Relaxed structures from a DFT study of Cr on Ge's site at the 30° Shockley partial in Ge (Fd-3m)

They can include metastable forms and reference structures, such as a clean host or a free molecule. Learned potentials proposed many of the starting structures, and made any amorphous part.

The defect in the perfect supercell (CrGe575, charge -2, net moment 4 μB), relaxed in r2SCAN:
576
Lattice="20.8635 -19.6703 0 20.8635 19.6703 0 0 0 16.0607" pbc="T T T"
Ge 20.864 -17.213 0.001
Ge 23.181 -16.392 0
Ge 16.228 -13.934 0.002
Ge 23.184 -13.933 -0.002
Ge 18.546 -13.114 0
Ge 11.591 -10.657 0.002
Ge 18.547 -10.656 -0.001
Ge 13.909 -9.836 0.001
Ge 13.909 -7.378 0
Ge 27.814 -7.367 0.003
Ge 9.273 -6.556 0.001
Ge 16.226 -6.558 -0.002
Ge 9.273 -4.097 0
Ge 30.149 -4.106 0
Ge 4.634 -3.278 0.003
Ge 11.59 -3.276 -0.001
Ge 32.449 -3.223 0.015
Ge 4.636 -0.819 0.001
Ge 25.503 -0.824 0
Ge 32.437 -0.783 0.033
Ge 39.409 -0.823 0.003
Ge -0.002 -0.001 0.004
Ge 6.955 0.004 0
Ge 27.822 -0.003 0
Ge 34.769 0.001 0.004
Ge 20.864 2.457 -0.001
Ge 27.819 2.455 0.002
Ge 34.773 2.456 0.006
Ge 23.183 3.277 0
Ge 30.136 3.28 0.005
Ge 37.09 3.279 0.003
Ge 23.181 5.737 0.001
Ge 30.134 5.737 0.003
Ge 18.544 6.559 0
Ge 25.499 6.557 0.002
Ge 32.454 6.555 0.003
Ge 18.542 9.019 -0.001
Ge 25.499 9.016 0.002
Ge 20.861 9.835 0.003
Ge 27.817 9.837 0.002
Ge 13.933 9.887 0.001
Ge 20.866 12.295 0.005
Ge 27.819 12.296 0.002
Ge 23.183 13.112 0.004
Ge 23.18 15.572 0.003
Ge 18.536 16.388 0.007
Ge 16.279 13.1 0.051
Ge 19.702 -16.394 2.009
Ge 19.705 -13.936 2.008
Ge 26.666 -13.928 2.003
Ge 15.067 -13.114 2.01
Ge 22.022 -13.114 2.006
Ge 15.068 -10.656 2.009
Ge 22.024 -10.656 2.005
Ge 28.989 -10.643 1.994
Ge 10.431 -9.835 2.009
Ge 17.386 -9.836 2.007
Ge 24.342 -9.835 2.002
Ge 31.308 -9.818 1.984
Ge 10.432 -7.376 2.008
Ge 17.385 -7.378 2.006
Ge 24.332 -7.376 2.008
Ge 31.319 -7.357 1.96
Ge 12.749 -6.556 2.006
Ge 19.703 -6.561 2.005
Ge 26.647 -6.559 2.004
Ge 33.661 -6.57 1.968
Ge 5.795 -4.096 2.01
Ge 12.75 -4.098 2.006
Ge 19.706 -4.103 2.004
Ge 26.661 -4.099 2.008
Ge 33.605 -4.106 2.002
Ge 8.113 -3.276 2.008
Ge 15.068 -3.278 2.005
Ge 22.024 -3.282 2.005
Ge 28.982 -3.284 1.999
Ge 35.927 -3.289 2.006
Ge 1.161 -0.82 2.011
Ge 8.115 -0.818 2.007
Ge 15.069 -0.819 2.005
Ge 22.025 -0.823 2.006
Ge 28.977 -0.822 2.011
Ge 35.927 -0.829 2.01
Ge 3.478 0.002 2.01
Ge 10.432 0.004 2.006
Ge 17.388 -0.002 2.005
Ge 24.343 -0.003 2.006
Ge 31.285 0.029 2.031
Ge 38.245 -0.005 2.01
Ge 3.48 2.461 2.007
Ge 10.434 2.463 2.004
Ge 17.387 2.456 2.005
Ge 24.342 2.456 2.007
Ge 31.286 2.478 2.026
Ge 38.248 2.454 2.01
Ge 5.798 3.284 2.006
Ge 12.751 3.289 2.002
Ge 19.705 3.278 2.006
Ge 26.66 3.277 2.009
Ge 33.612 3.279 2.013
Ge 12.752 5.749 1.995
Ge 19.704 5.737 2.007
Ge 26.659 5.736 2.009
Ge 33.613 5.736 2.012
Ge 8.12 6.567 1.999
Ge 15.076 6.555 2.009
Ge 22.023 6.557 2.009
Ge 28.976 6.558 2.011
Ge 15.07 9.01 1.995
Ge 22.023 9.016 2.009
Ge 28.977 9.016 2.01
Ge 17.39 9.836 2.013
Ge 24.341 9.836 2.01
Ge 17.437 12.295 2.037
Ge 24.344 12.295 2.012
Ge 19.741 13.111 2.033
Ge 26.661 13.115 2.01
Ge 19.706 15.57 2.013
Ge 22.022 16.392 2.013
Ge 20.863 -17.214 4.017
Ge 23.181 -16.392 4.015
Ge 16.226 -13.938 4.017
Ge 23.185 -13.933 4.013
Ge 18.543 -13.117 4.016
Ge 25.503 -13.11 4.011
Ge 11.59 -10.655 4.017
Ge 18.544 -10.658 4.014
Ge 25.506 -10.651 4.009
Ge 13.908 -9.836 4.016
Ge 20.862 -9.838 4.013
Ge 27.826 -9.831 4.004
Ge 13.906 -7.377 4.014
Ge 20.857 -7.379 4.015
Ge 27.828 -7.371 4.001
Ge 9.275 -6.555 4.016
Ge 16.222 -6.558 4.012
Ge 23.174 -6.559 4.013
Ge 30.155 -6.56 3.982
Ge 9.273 -4.097 4.016
Ge 16.227 -4.1 4.013
Ge 23.182 -4.1 4.014
Ge 30.14 -4.1 4.01
Ge 37.085 -4.103 4.019
Ge 4.637 -3.276 4.019
Ge 11.591 -3.277 4.015
Ge 18.546 -3.284 4.011
Ge 25.501 -3.281 4.014
Ge 32.462 -3.286 4.018
Ge 4.638 -0.817 4.017
Ge 11.592 -0.818 4.013
Ge 18.548 -0.827 4.01
Ge 25.499 -0.822 4.016
Ge 32.451 -0.825 4.022
Ge 39.406 -0.825 4.019
Ge 6.956 0.004 4.015
Ge 13.909 0.003 4.012
Ge 20.864 -0.003 4.012
Ge 27.818 -0.002 4.017
Ge 34.771 -0.007 4.02
Ge 6.958 2.463 4.013
Ge 13.91 2.462 4.01
Ge 20.865 2.456 4.013
Ge 27.817 2.457 4.019
Ge 34.77 2.452 4.02
Ge 9.275 3.285 4.012
Ge 16.232 3.273 4.015
Ge 23.183 3.277 4.014
Ge 30.131 3.291 4.029
Ge 37.088 3.274 4.018
Ge 9.278 5.745 4.008
Ge 16.231 5.729 4.013
Ge 23.183 5.736 4.015
Ge 30.131 5.746 4.025
Ge 11.596 6.568 4.006
Ge 18.548 6.554 4.017
Ge 25.5 6.557 4.017
Ge 32.452 6.557 4.019
Ge 11.595 9.027 3.999
Ge 18.548 9.013 4.017
Ge 25.502 9.016 4.017
Ge 13.918 9.841 4.003
Ge 20.867 9.834 4.02
Ge 27.819 9.838 4.017
Ge 13.904 12.302 4.01
Ge 20.89 12.294 4.034
Ge 27.822 12.296 4.017
Ge 16.231 13.106 4.021
Ge 23.201 13.113 4.029
Ge 23.184 15.572 4.02
Ge 18.541 16.386 4.021
Ge 20.86 19.667 4.018
Ge 19.701 -16.396 6.024
Ge 19.704 -13.937 6.023
Ge 26.663 -13.93 6.019
Ge 15.065 -13.117 6.025
Ge 22.022 -13.115 6.021
Ge 15.066 -10.659 6.023
Ge 22.024 -10.656 6.019
Ge 28.983 -10.648 6.015
Ge 10.431 -9.834 6.025
Ge 17.383 -9.838 6.021
Ge 24.342 -9.835 6.017
Ge 10.432 -7.376 6.024
Ge 17.377 -7.379 6.019
Ge 24.343 -7.376 6.016
Ge 31.297 -7.37 6.007
Ge 12.749 -6.557 6.023
Ge 19.691 -6.56 6.017
Ge 26.666 -6.56 6.012
Ge 33.622 -6.564 6.025
Ge 5.797 -4.096 6.026
Ge 12.75 -4.098 6.022
Ge 19.703 -4.101 6.02
Ge 26.663 -4.1 6.02
Ge 33.607 -4.104 6.037
Ge 8.114 -3.276 6.024
Ge 15.067 -3.279 6.02
Ge 22.021 -3.28 6.02
Ge 28.984 -3.285 6.022
Ge 35.929 -3.29 6.032
Ge 1.157 -0.822 6.026
Ge 8.116 -0.817 6.023
Ge 15.069 -0.821 6.019
Ge 22.022 -0.822 6.021
Ge 28.978 -0.825 6.024
Ge 35.926 -0.83 6.03
Ge 3.475 0 6.024
Ge 10.433 0.004 6.021
Ge 17.39 -0.011 6.018
Ge 24.339 0 6.022
Ge 31.298 -0.008 6.033
Ge 38.245 -0.008 6.028
Ge 17.393 2.443 6.016
Ge 3.478 2.459 6.023
Ge 10.434 2.463 6.019
Ge 24.34 2.458 6.023
Ge 31.293 2.454 6.029
Ge 38.247 2.452 6.026
Ge 5.796 3.281 6.021
Ge 12.753 3.283 6.018
Ge 19.707 3.274 6.021
Ge 26.658 3.279 6.025
Ge 33.611 3.273 6.028
Ge 12.752 5.742 6.016
Ge 19.708 5.732 6.022
Ge 26.658 5.738 6.025
Ge 33.611 5.733 6.026
Ge 8.118 6.563 6.018
Ge 15.073 6.557 6.017
Ge 22.026 6.554 6.024
Ge 28.973 6.567 6.029
Ge 15.066 9.017 6.014
Ge 22.028 9.013 6.025
Ge 28.975 9.022 6.027
Ge 10.44 9.84 6.013
Ge 17.387 9.834 6.024
Ge 24.345 9.835 6.026
Ge 17.384 12.295 6.033
Ge 24.359 12.294 6.031
Ge 19.706 13.109 6.03
Ge 26.671 13.116 6.028
Ge 19.701 15.569 6.03
Ge 22.019 16.389 6.028
Ge 20.861 -17.216 8.032
Ge 23.179 -16.394 8.03
Ge 16.225 -13.94 8.032
Ge 23.183 -13.935 8.029
Ge 18.542 -13.118 8.03
Ge 25.5 -13.113 8.027
Ge 11.59 -10.656 8.032
Ge 18.543 -10.659 8.028
Ge 25.503 -10.653 8.025
Ge 13.908 -9.836 8.031
Ge 20.86 -9.838 8.026
Ge 27.821 -9.834 8.026
Ge 13.907 -7.378 8.031
Ge 20.851 -7.38 8.02
Ge 27.819 -7.374 8.023
Ge 9.277 -6.555 8.034
Ge 16.224 -6.558 8.03
Ge 23.164 -6.559 8.014
Ge 30.144 -6.564 8.026
Ge 9.274 -4.097 8.032
Ge 16.226 -4.099 8.029
Ge 23.181 -4.1 8.025
Ge 30.138 -4.104 8.034
Ge 37.08 -4.107 8.047
Ge 4.634 -3.278 8.034
Ge 11.591 -3.277 8.03
Ge 18.545 -3.282 8.029
Ge 25.5 -3.28 8.027
Ge 4.636 -0.819 8.032
Ge 11.592 -0.819 8.029
Ge 18.547 -0.825 8.029
Ge 25.5 -0.821 8.028
Ge 32.451 -0.833 8.043
Ge 39.403 -0.828 8.037
Ge 6.954 0.002 8.03
Ge 13.91 0 8.027
Ge 20.864 -0.003 8.03
Ge 27.819 -0.002 8.031
Ge 34.769 -0.011 8.041
Ge 34.769 2.448 8.036
Ge 6.957 2.461 8.029
Ge 13.911 2.458 8.026
Ge 20.864 2.455 8.03
Ge 27.818 2.457 8.031
Ge 9.274 3.283 8.027
Ge 16.235 3.262 8.018
Ge 23.182 3.277 8.032
Ge 30.134 3.282 8.033
Ge 37.087 3.271 8.034
Ge 9.276 5.742 8.027
Ge 16.236 5.714 8.014
Ge 23.182 5.735 8.033
Ge 30.133 5.74 8.032
Ge 11.595 6.563 8.025
Ge 18.548 6.553 8.027
Ge 25.5 6.557 8.033
Ge 32.453 6.556 8.034
Ge 11.593 9.022 8.027
Ge 18.548 9.013 8.031
Ge 25.501 9.015 8.034
Ge 13.916 9.834 8.026
Ge 20.866 9.833 8.03
Ge 27.818 9.84 8.035
Ge 13.897 12.296 8.041
Ge 20.874 12.293 8.033
Ge 27.824 12.297 8.037
Ge 16.224 13.102 8.044
Ge 23.189 13.112 8.031
Ge 23.179 15.571 8.036
Ge 18.537 16.382 8.04
Ge 20.858 19.665 8.034
Ge 32.462 -3.297 8.061
Ge 19.699 -16.398 10.04
Ge 19.702 -13.939 10.037
Ge 26.661 -13.932 10.035
Ge 15.066 -13.116 10.04
Ge 22.019 -13.117 10.036
Ge 15.068 -10.658 10.038
Ge 22.021 -10.659 10.034
Ge 28.982 -10.65 10.035
Ge 10.432 -9.835 10.04
Ge 17.385 -9.837 10.037
Ge 24.337 -9.837 10.032
Ge 10.434 -7.376 10.041
Ge 17.385 -7.378 10.036
Ge 24.314 -7.378 10.018
Ge 31.296 -7.368 10.043
Ge 12.75 -6.557 10.039
Ge 19.702 -6.56 10.034
Ge 26.621 -6.559 10.012
Ge 5.794 -4.097 10.041
Ge 12.75 -4.098 10.038
Ge 19.705 -4.102 10.035
Ge 26.659 -4.1 10.033
Ge 8.112 -3.278 10.039
Ge 15.068 -3.278 10.037
Ge 22.023 -3.282 10.035
Ge 28.981 -3.283 10.044
Ge 1.156 -0.824 10.042
Ge 8.114 -0.82 10.038
Ge 15.069 -0.82 10.036
Ge 22.024 -0.823 10.036
Ge 28.977 -0.824 10.037
Ge 3.474 -0.001 10.039
Ge 10.431 0.001 10.036
Ge 17.388 -0.003 10.036
Ge 24.343 -0.003 10.038
Ge 31.293 0.005 10.044
Ge 38.241 -0.011 10.046
Ge 38.246 2.448 10.042
Ge 3.477 2.457 10.038
Ge 10.432 2.459 10.035
Ge 17.387 2.455 10.035
Ge 24.342 2.456 10.038
Ge 31.291 2.461 10.039
Ge 5.795 3.28 10.037
Ge 12.75 3.28 10.033
Ge 19.705 3.277 10.037
Ge 26.66 3.277 10.04
Ge 33.612 3.274 10.043
Ge 12.751 5.737 10.034
Ge 19.704 5.736 10.038
Ge 26.659 5.736 10.04
Ge 33.612 5.733 10.041
Ge 15.081 6.527 10.016
Ge 8.115 6.561 10.035
Ge 22.022 6.557 10.039
Ge 28.976 6.559 10.041
Ge 15.082 8.972 10.013
Ge 22.022 9.016 10.041
Ge 28.977 9.017 10.041
Ge 10.437 9.841 10.039
Ge 17.386 9.832 10.034
Ge 24.34 9.835 10.04
Ge 24.343 12.294 10.042
Ge 19.712 13.107 10.036
Ge 26.66 13.116 10.041
Ge 22.014 16.388 10.044
Ge 33.639 -6.597 10.083
Ge 33.602 -4.129 10.082
Ge 35.919 -3.299 10.062
Ge 35.924 -0.838 10.051
Ge 17.396 12.294 10.051
Ge 19.695 15.566 10.051
Ge 20.86 -17.219 12.047
Ge 23.177 -16.397 12.045
Ge 16.226 -13.938 12.047
Ge 23.18 -13.938 12.043
Ge 18.544 -13.116 12.046
Ge 25.496 -13.116 12.042
Ge 11.591 -10.657 12.047
Ge 18.546 -10.657 12.044
Ge 25.499 -10.658 12.039
Ge 13.909 -9.836 12.046
Ge 20.863 -9.837 12.043
Ge 27.813 -9.834 12.041
Ge 13.91 -7.378 12.046
Ge 20.861 -7.379 12.042
Ge 27.766 -7.375 12.009
Ge 9.273 -6.556 12.047
Ge 16.227 -6.558 12.044
Ge 23.178 -6.559 12.04
Ge 30.066 -6.572 12.022
Ge 9.273 -4.097 12.047
Ge 16.228 -4.099 12.044
Ge 23.184 -4.101 12.042
Ge 30.144 -4.111 12.043
Ge 4.633 -3.278 12.048
Ge 11.591 -3.277 12.045
Ge 18.547 -3.282 12.043
Ge 25.503 -3.283 12.044
Ge 4.635 -0.82 12.047
Ge 11.591 -0.818 12.044
Ge 18.547 -0.823 12.043
Ge 25.503 -0.824 12.045
Ge 32.445 -0.829 12.046
Ge 6.952 0.001 12.045
Ge 13.909 0.003 12.044
Ge 20.865 -0.002 12.044
Ge 27.822 -0.004 12.048
Ge 6.955 2.458 12.044
Ge 13.909 2.461 12.043
Ge 20.864 2.457 12.045
Ge 27.819 2.455 12.047
Ge 9.272 3.281 12.042
Ge 16.23 3.278 12.043
Ge 23.183 3.277 12.046
Ge 30.135 3.281 12.049
Ge 37.087 3.274 12.05
Ge 9.275 5.738 12.043
Ge 16.227 5.734 12.043
Ge 23.181 5.736 12.047
Ge 30.134 5.738 12.048
Ge 11.591 6.568 12.04
Ge 18.544 6.559 12.044
Ge 25.499 6.557 12.047
Ge 32.454 6.555 12.049
Ge 11.6 9.024 12.048
Ge 18.54 9.018 12.048
Ge 25.499 9.015 12.048
Ge 13.936 9.803 12
Ge 20.86 9.835 12.047
Ge 27.817 9.837 12.048
Ge 27.819 12.295 12.048
Ge 16.193 13.073 12.043
Ge 23.182 13.112 12.049
Ge 23.178 15.571 12.05
Ge 20.854 19.662 12.049
Ge 37.061 -4.129 12.078
Ge 32.467 -3.285 12.104
Ge 39.4 -0.834 12.054
Ge 34.766 -0.01 12.059
Ge 34.77 2.449 12.051
Ge 13.891 12.226 12.106
Ge 20.865 12.294 12.05
Ge 18.516 16.373 12.058
Ge 26.655 -13.941 14.049
Ge 22.026 -10.654 14.05
Ge 28.982 -10.663 14.043
Ge 24.343 -9.834 14.048
Ge 31.276 -9.788 14.032
Ge 24.339 -7.375 14.049
Ge 31.283 -7.332 13.971
Ge 26.655 -6.562 14.047
Ge 12.751 3.287 14.05
Ge 12.752 5.746 14.047
Ge 8.104 6.553 14.047
Ge 15.058 9.02 14.047
Ge 19.706 -16.388 14.055
Ge 19.708 -13.932 14.053
Ge 15.067 -13.116 14.055
Ge 22.024 -13.112 14.051
Ge 15.068 -10.657 14.054
Ge 10.431 -9.835 14.055
Ge 17.386 -9.837 14.052
Ge 10.432 -7.377 14.054
Ge 17.386 -7.378 14.052
Ge 12.75 -6.557 14.053
Ge 19.703 -6.56 14.051
Cr 33.593 -6.567 14.063
Ge 5.794 -4.097 14.055
Ge 12.75 -4.098 14.053
Ge 19.706 -4.101 14.051
Ge 26.666 -4.102 14.05
Ge 33.578 -4.129 14.129
Ge 8.112 -3.276 14.054
Ge 15.068 -3.278 14.052
Ge 22.024 -3.282 14.051
Ge 28.986 -3.287 14.052
Ge 35.881 -3.281 14.074
Ge 1.155 -0.826 14.056
Ge 8.114 -0.818 14.053
Ge 15.069 -0.82 14.051
Ge 22.025 -0.823 14.052
Ge 28.981 -0.827 14.055
Ge 35.94 -0.827 14.063
Ge 3.471 -0.004 14.055
Ge 10.432 0.004 14.052
Ge 17.388 -0.002 14.051
Ge 24.344 -0.003 14.053
Ge 31.298 0.002 14.059
Ge 38.249 0.006 14.059
Ge 3.473 2.453 14.053
Ge 10.434 2.463 14.05
Ge 17.388 2.455 14.051
Ge 24.342 2.456 14.054
Ge 31.292 2.457 14.056
Ge 38.254 2.461 14.057
Ge 5.789 3.273 14.052
Ge 19.705 3.278 14.052
Ge 26.66 3.277 14.055
Ge 33.612 3.275 14.058
Ge 19.702 5.737 14.053
Ge 26.658 5.736 14.055
Ge 33.613 5.733 14.056
Ge 15.072 6.565 14.051
Ge 22.021 6.557 14.054
Ge 28.976 6.558 14.056
Ge 22.02 9.017 14.055
Ge 28.976 9.016 14.056
Ge 17.379 9.84 14.054
Ge 24.339 9.835 14.055
Ge 17.38 12.3 14.06
Ge 24.343 12.294 14.056
Ge 19.699 13.106 14.057
Ge 26.66 13.115 14.055
Ge 19.697 15.566 14.06
Ge 22.014 16.386 14.057
Ge 27.822 -9.828 16.048
Ge 30.134 -6.571 16.002
Ge 11.597 6.591 16.048
Ge 11.608 9.056 16.028
Ge 13.98 12.346 16.01
Ge 25.5 -13.111 16.057
Ge 25.506 -10.652 16.055
Ge 20.864 -9.837 16.058
Ge 20.862 -7.379 16.058
Ge 23.179 -6.559 16.057
Ge 16.228 -4.099 16.059
Ge 23.185 -4.1 16.059
Ge 37.088 -4.109 16.058
Ge 18.546 -3.281 16.059
Ge 25.504 -3.283 16.058
Ge 11.591 -0.818 16.059
Ge 18.547 -0.823 16.058
Ge 13.909 0.003 16.058
Ge 20.865 -0.002 16.059
Ge 6.958 2.463 16.058
Ge 13.91 2.462 16.056
Ge 9.276 3.289 16.058
Ge 16.23 3.278 16.058
Ge 9.282 5.749 16.052
Ge 16.227 5.735 16.057
